Calculated properties

Crystal  Space group  Case  Method  Remark  Result
the gas-phase dissociation InCl2(NMe3)⁺ → InCl(NMe3) + Cl⁺  -  -  ωB97M-V//ωB97X-D3(BJ)  not checked against measurements  dissociation energy at 0 K 8.73 eV
gas-phase reaction BiMe2(CF3) → BiMe2 + CF3  -  -  PBE0-D3(BJ)  not checked against measurements  bond dissociation enthalpy at 298 K 211.9 kJ/mol; reaction entropy at 298 K and 1 bar 171 J/(mol K)
Si(100)-(2×1):H with one H bonded to each Si of every dimer  -  band of the rock of CH3 bonded to C (mixed with the rock of CH2 bonded to two C; rock of CH2 bonded to C and Si; the lower in wavenumber of 2 such; one mode per cell) at the reacting site after the step Si-H* + Si(nPr)(OMe)3 → Si-Si(nPr)(OMe)2* + MeOH, 1.2 nm² surface cell  GGA-PBEsol  not checked against measurements; the product may have lower forms  infrared intensity (per cell, field normal to the surface) 8.1 km/mol
cubic Mo  Im-3m, #229  V_Mo at a screw dislocation with Burgers vector 1/2⟨111⟩, slip vector 1/2⟨111⟩, line sense along ⟨111⟩, one defect per 8.1 Å of dislocation length  GGA-PBEsol  -  distance of its best site from the core's centre 1.6 Å; excess Voronoi volume of its best site in the clean core 3.3 %